First-principles data

tetragonal Pd3Cu2 [I4/mmm] was studied in DFT-HSE06, where its mean atomic volume equals 13.8 Å^3/atom.
The Ga_B defect (4-fold site) in monoclinic KB3H8 [P2_1/m] (on 1 of 12 sublattice sites) was studied in ωB97X, where its theoretical largest energy gap near the Fermi level equals 11.88 eV and its theoretical electronic gap between occupied and empty levels equals 11.88 eV.
Within PET-OMAD-S (machine-learned potential), orthorhombic WRuCu2Al6 [Amm2] (remark: without LO-TO splitting) is found to have an ω_max(Γ) of 382 1/cm.
Within PET-OMat-S (machine-learned potential), orthorhombic MgCu2SiS2Se2 [Fmm2] (remark: without LO-TO splitting) is found to have an ω_max(Γ) of 448 1/cm.
Within DFT-HSE06, the (100) surface of BaPd2P4 [I4/mmm] (3.4 Å film) (remark: doubtful) is found to have a D(E) averaged from about 0.2 eV below to about 0.2 eV above EF of 0.260 states/eV per atom.
Ti substituting for Zr in Zr6PtPd [Pm-3] (1 in 24) was studied in DFT-r2SCAN, where its ΔE_sub equals 0.08 eV.
Within HISS, a trigonal Cu2Al3(11-20) slab [P-3m1] (film thickness 4.1 Å) (remark: doubtful) is found to have a workfunction of 4.50 eV.
a hexagonal ScTe(11-20) slab [P6_3/mmc] (film thickness 4.1 Å) was studied in SevenNet-l3i5 (machine-learned potential), where its surface energy per unit area equals 0.47 J m-2.
The Cd_Cu defect in monoclinic Cu2SnTe3 [Cm] (on 1 of 10 sublattice sites) was studied in HSE12s, where its D(E) averaged from about 0.4 eV below to about 0.4 eV above EF equals 0.234 states/eV per atom.
Within HSE12s, the Cl_F defect in tetragonal Rb2ScAgF6 [I4/mmm] (on 1 of 18 sublattice sites) is found to have a theoretical largest energy gap near the Fermi level of 5.013 eV and a theoretical electronic gap between occupied and empty levels of 5.013 eV.
Within DFT-r2SCAN, the As_Zn defect in monoclinic ZnMoO4 (on 1 of 4 sublattice sites) (remark: doubtful: differences from other cells or methods may come from unequal k-meshes, smearings or other settings) is found to have a maximum local spin moment of 0.267 Bohr magnetons.
an orthorhombic La3Ni3Ge2(010) slab [Cmcm] (film thickness 10.3 Å) was studied in r²SCAN+rVV10, where its theoretical energy gap equals 0.00 eV.
Within vdW-DF-cx, a monoclinic PtNiZn3(001) slab [C2/c] (film thickness 6.4 Å) (remark: doubtful: it includes the strain energy of another functional's geometry) is found to have a surface energy per unit area of 1.93 J m-2.
monoclinic MnAg7AuCu2 [Cm] was studied in HISS, where its theoretical energy gap equals 0.00 eV.
Within DFT-r2SCAN, Hf substituting for Ca (7-fold site) in CaGe2 [P-3m1] (1 in 12) is found to have a D(E) averaged from about 0.4 eV below to about 0.4 eV above EF of 0.274 states/eV per atom.
Within DFT-r2SCAN, the S_Te defect (site 4 of 5) in monoclinic Cd3Hg3SeTe5 [Cm] (doped with 10% sulfur) is found to have an a of 23.63 angstrom, a b of 4.566 angstrom, a cell length c of 7.887 angstrom, an average of the 4 shortest interatomic distances from the doping site of 2.597 angstrom and a lattice volume change on a per-atom basis of -2.730 %.
Within DFT-PBEsol, an orthorhombic ZnInNO(100) slab [Pca2_1] (film thickness 5.9 Å) is found to have a surface energy per unit area of 1.04 J m-2.
Within SCAN+rVV10, the neutral V_K defect in cubic K4Ta3NbO12 [Im-3m] (relative to the pure elements, supercell of 40 atoms) is found to have a formation energy of 5.07 eV.
Within DFT-r2SCAN, an orthorhombic In2Al3P2As3(100) slab [Imm2] (film thickness 4.1 Å) is found to have a surface energy per unit area of 0.63 J m-2.
tetragonal NaAlSe2 [I-42d] was studied in DFT-HSE06, where its theoretical lowest direct bandgap equals 3.698 eV and its directionally averaged hole effective mass (harmonic mean) equals 0.619 m_0.
Within PET-MAD-S 1.6 (machine-learned potential), an orthorhombic V11Ru(001) slab [Immm] (film thickness 18.7 Å) is found to have a surface energy per unit area of 2.92 J m-2.
Within r²SCAN-L, a neutral Hf vacancy in Mg2Sc3Hf [P4/mmm] (24-atom cell, from the pure elements) (remark: doubtful: it includes the strain energy of another functional's geometry) is found to have a formation energy of 2.87 eV.
A 2D form of VSe2 was studied in HISS, where its IP equals 6.71 eV.
Within DFT-PBEsol, orthorhombic Sr3TaN3 [Cmcm] (remark: doubtful) is found to have a directionally averaged hole effective mass (harmonic mean) of 1.320 m_0.
a monoclinic InGa2AsSb2(010) slab [Cm] (film thickness 4.3 Å) was studied in DFT-r2SCAN, where its electron affinity χ equals 3.77 eV.
The Mg_Pd defect (4-fold site) in trigonal Pd2Si [P31m] (on 1 of 18 sublattice sites) was studied in PET-OMat-S (machine-learned potential), where its ΔE_sub equals 1.00 eV.
tetragonal IrRh2Al3 [P4/mmm] was studied in OFR2 (remark: doubtful: it includes the strain energy of another functional's geometry), where its formation energy equals -1.04 eV atom⁻¹.
Within DFT-HSE06, a tetragonal Sc4AuGa3(110) slab [P4/mmm] (film thickness 9.4 Å) is found to have a workfunction of 3.99 eV.
PdTeO3 [P21/m] was studied in rVV10, where its CBM effective mass equals 0.71 m_0.
The neutral B_i defect in tetragonal Pd2Au [I4/mmm] (27-atom host supercell) was studied in HSEsol, where its D(E) averaged from about 0.4 eV below to about 0.4 eV above EF equals 0.570 states/eV per atom.
The Ga_Bi defect in tetragonal Bi2O2Se [I4/mmm] (doped with 25% gallium) was studied in DFT-r2SCAN, where its theoretical largest energy gap near the Fermi level equals 0.925 eV and its theoretical electronic gap between occupied and empty levels equals 0.925 eV.
Within DFT (LDA), an orthorhombic TaAu5(010) slab [Amm2] (film thickness 5.6 Å) (remark: doubtful: the cells may differ in a second way, such as a distortion that only some of them made, so their differences needn't come from the stated change) is found to have a workfunction of 5.26 eV.